First-principles data

1. Σ99 [1-10](771) symmetrical tilt boundary of an FCC Au bicrystal: r²SCAN (remark: not checked against measurements; a lower structure may exist; may depend on the cell's size) work of separation relative to the crystal's relaxed free surfaces 1.87 J/m^2
2. gaseous Nb(NMe2)2, name: bis(dimethylamido)niobium: ωB97X-D3(BJ) zero-point vibrational energy 4.440 eV
3. amorphous In-Ga-Zn oxide (In:Ga:Zn = 1:1:2), Ga atom (with a share of the trapped electrons; neighbours O at 1.88, 1.92 and 1.92 Å; nearest metal Ga at 2.56 Å; 1.55 Å from the defect) at an O vacancy (charge 0; the missing O was bonded to 1 In and 2 Ga; nearest metals Ga at 1.5 Å, Ga at 1.6 Å, In at 2.3 Å, Zn at 3.1 Å and Ga at 3.4 Å): LAK ΔSCF on r2SCAN geometries (remark: not checked against measurements; a learned potential made the glass) Ga 2p BE shift vs. mean Ga BE of the defect-free film 0.00 eV
4. TiO2:La (α-PbO2 structure, 2 La_Ti and 1 V_O in the 8-f.u. cell), most stable configuration found, fully relaxed cell, P1 symmetry: r2SCAN+rVV10 (remark: not checked against measurements; the α-PbO2-type cell is probably only metastable; the α-PbO2-type cell is partly reconstructed; the α-PbO2-type cell's phonons weren't tested) shortest crystallographic axis length 4.765 Å, middle value of the three lattice constants 5.210 Å, longest lattice parameter 5.609 Å, cell volume divided by the number of formula units 34.67 Å³, largest displacement magnitude u_max from ideal positions 1.04 Å
5. wurtzite aluminium nitride in P6_3mc, (O_N + Vac_Al) complex, charge state 0, S = 1, approximately Cs symmetry: PBEsol on HSE06 geometries total spin population on the Al atoms 0.04 electrons, total spin population on the N atoms 1.96 electrons, total spin population on the O atoms 0.00 electrons
6. amorphous InGaZnO4 quenched at 3 K/ps, Zn atom (neighbours O at 1.90, 1.90 and 2.02 Å; nearest metal Zn at 3.00 Å; 1.75 Å from the defect) at an O vacancy (charge +1; the missing O was bonded to 2 In, 1 Ga and 1 Zn; nearest metals Zn at 1.8 Å, In at 2.0 Å, Ga at 2.1 Å, In at 3.1 Å and Ga at 3.6 Å): HSE06 on r2SCAN geometries (remark: not checked against measurements; a learned potential made the glass; it may ionize in a larger cell; the isotropic part lacks core polarization; this form is never the stable one in HSE06) A_iso(⁶⁷Zn) 89.0 MHz, ⁶⁷Zn hyperfine tensor eigenvalue closest to zero 79.0 MHz, ⁶⁷Zn HFC tensor principal value of intermediate magnitude 86.0 MHz, ⁶⁷Zn hyperfine principal value (largest in magnitude) 102 MHz
7. amorphous In-Ga-O with In:Ga = 3:1, O atom (bonded to 4 In at 2.07 to 2.43 Å), no defects, quench #3: HSE06 on r2SCAN geometries (remark: such values missed their lab check; a learned potential made the glass) ¹⁷O C_Q -2.62 MHz
8. fragmentation pathway [MoCl3Br2]⁺ → MoCl3Br + [Br]⁺ (gas phase): ωB97M-V//ωB97X-D3(BJ) (remark: not checked against measurements; a ground state's spin is unsure) energy change on dissociation at 0 K 3.41 eV
9. bare AlAs(110), reaction Ga (adatom) + Al (top layer) → Ga (top layer) + Al (adatom) (an adatom's exchange into the top layer), periodic surface cell, 1.36 nm²: HSE06-D3(BJ)//r2SCAN+rVV10 (remark: not checked against measurements) activation barrier 1.48 eV, reverse reaction barrier 0.86 eV
10. gas-phase electron-impact dissociative ionization Hf(SH) + e⁻ → SH⁺ + Hf + 2e⁻: CCSD(T)//ωB97X-D3(BJ) (remark: not checked against measurements; an atom's spin-orbit lowering may be too small; the neutral has a lower form) 0 K thermochemical limit for the reaction 14.15 eV
11. C49 HfSi2 in Cmcm: r2SCAN + SOC (remark: not checked against measurements) G/A (ballistic) across (111) 0.372 ×10¹⁵ S/m², orientation-averaged ballistic conductance per unit area 0.334 ×10¹⁵ S/m²
12. hexagonal gallium(III) nitride, (F_N + Vac_Ga) complex, charge +1, spin 1, about Cs symmetry, nucleus: N with 3 Ga at 1.87 to 1.88 Å, 3.41 Å from the atom with the most spin: r2SCAN on HSE06 geometries (remark: the ground state is unsure; in a test radical the isotropic part was over 25% off the all-electron value) ¹⁴N isotropic hyperfine coupling constant 14.5 MHz, nitrogen-14 anisotropic hyperfine parameter (A∥ − a)/2 4.94 MHz
13. the aqueous oxidation of the Si-Si bond of Si(OH)3-SiH3 (a cluster model of silicon) by Br2, 3 further explicit waters, etchant at 1 mol/L, one-step oxidation: ωB97M-V/SMD//B3LYP-D4 (remark: this method missed its lab check) Gibbs energy of activation at 25 °C taken as the largest increase from the reactants or any preceding minimum 82.7 kJ mol⁻¹, log10 of the reaction rate per bond in 1/s from the Eyring equation at 25 °C with 1 M etchant -1.7, log10 of the bimolecular Eyring rate constant per bond (L mol⁻¹ s⁻¹, 25 °C, dilute limit) -1.7
14. Ti substituting for Cu at the (211) twin boundary in θ-CuAl2, segregant areal density 1.36 nm^-2: r²SCAN (remark: may include another fault beside the boundary; a lower, rearranged form isn't counted) smallest distance between an titanium atom and any copper atom 2.43 Å, smallest distance between an titanium atom and any aluminum atom 2.55 Å, dilation normal to the GB plane relative to the clean GB 0.04 Å
15. diamond cubic elemental silicon, (Al_Si + Au_Si) complex, total spin moment of 1 μB in the +1 charge state and 2 μB in the 0 charge state: HSE (remark: the spin is unsure; such values missed their lab check) energy released on relaxing charge state +1 from the equilibrium geometry of charge state 0 to its own 0.06 eV, electron–phonon coupling strength (Huang–Rhys factor) in charge state +1, from the geometry of charge state 0 4.4, effective phonon energy at charge +1, +1/0 configuration coordinate 15 meV, energy released on relaxing charge state 0 from the equilibrium geometry of charge state +1 to its own 0.08 eV, electron–phonon coupling strength (Huang–Rhys factor) in charge state 0, from the geometry of charge state +1 5.4, effective phonon energy at charge 0, +1/0 configuration coordinate 15 meV
16. bixbyite indium sesquioxide, Hf_In, +1 charge state on the C2 indium site, excluding phonon scattering by free carriers: r2SCAN + T-matrix and Boltzmann transport (remark: this method missed its lab check on dopants that give free carriers; the defect's scattering is probably a little low) lattice thermal conductivity at 300 K for a defect concentration of 1 × 10¹⁷ cm⁻³ 13.4 W m⁻¹ K⁻¹, κph (T = 300 K, n_def = 1 × 10¹⁸ cm⁻³) 13.4 W m⁻¹ K⁻¹, phonon thermal conductivity at 300 K and a defect density of 1 × 10¹⁹ cm⁻³ 13.4 W m⁻¹ K⁻¹, lattice thermal conductivity (LTC) with 1 × 10^20 defects/cm^3 at T = 300 K 12.8 W m⁻¹ K⁻¹, lattice thermal conductivity at 300 K for a defect concentration of 1 × 10²¹ cm⁻³ 10.2 W m⁻¹ K⁻¹
17. reaction SiH2OCH(CH2N(CH3)2)(CH3)* → dmap* + SiH2* on Ni/Si-terminated NiSi(010) (axes b < a < c), dmap: 1-dimethylamino-2-propoxide: rev-vdW-DF2 (remark: not checked against measurements) reaction energy for separately adsorbed reactants and products -0.68 eV
18. alpha-aluminium oxide in R-3c, Sb_Al, q = +2: r²SCAN O Bader charge (mean of 3 atoms, 1.9 Å from defect centre) -1.49 e, O Bader charge (mean of 3 atoms, 2.0 Å from defect centre) -1.53 e, Al Bader charge (one atom, 2.8 Å from the defect center) 2.50 e, Al Bader charge (mean of 3 atoms, 2.9 Å from defect centre) 2.51 e, O Bader charge (mean of 3 atoms, 3.2 Å from defect centre) -1.67 e, Al Bader charge (mean of 2 atoms, 3.3 Å from defect centre) 2.51 e
19. α-germanium monoselenide, O_i: r2SCAN+rVV10 with HSE06 band edges (remark: a lower state may be missing) zero-phonon line energy E_ZPL for capture of a hole by the defect with charge -2 0.69 eV
20. the reaction Si(CH3)(OC(CH3)(CHC(CH3)(O)))* → acac* + SiCH3* on Ir(111), acac: acetylacetonate: r2SCAN+rVV10//rev-vdW-DF2 (remark: the same calculation in rev-vdW-DF2 missed its lab check) activation energy from the adsorbed reactant 0.64 eV
21. zinc-blende indium(III) phosphide in F-43m, C_In, neutral charge state, spin S = 1/2, off-site relaxation of carbon, concentration 1x10^20 cm^-3: r2SCAN + T-matrix and Boltzmann transport (remark: this method missed its lab check; leaves out scattering by the defect's spin or reorientation) κph at T = 200 K 29.3 W m⁻¹ K⁻¹, κph at T = 400 K 17.3 W m⁻¹ K⁻¹, κph at T = 600 K 12.4 W m⁻¹ K⁻¹
22. [Cu(NH2OH)2(H2O)4]²⁺ in aqueous solution, octahedral, doublet, ligand bound by 1 O on N and 1 amine N, protonated at O on N and amine N; ligand, in any protonation state: hydroxylamine: B3LYP-D4/C-PCM with no outer waters O–H bond length for the most positively charged H 0.972 Å, ZPVE 483.7 kJ mol⁻¹, coordination number of Cu 6
23. the reaction SiH2F* → SiH2* + F* on Co/Si-terminated CoSi(100): r2SCAN+rVV10//rev-vdW-DF2 (remark: the same calculation in rev-vdW-DF2 missed its lab check; the slab's lower magnetic state isn't used) activation energy from the adsorbed reactant 0.54 eV
24. amorphous SiCN:H dielectric whose H atomic fraction is 39% (represented by Si36N22C28H54), one Xe atom, static geometry at the minimum-energy site of one simulation cell, centre 2.79 Å from the closest atom of the guest-free glass, closest contact Xe···H = 2.84 Å: r2SCAN+rVV10 (remark: the glass is a bond-switching model) Bader charge on Xe 0.02 e, maximum atomic displacement of the glass 0.08 Å, strain energy stored in the glass 0.01 eV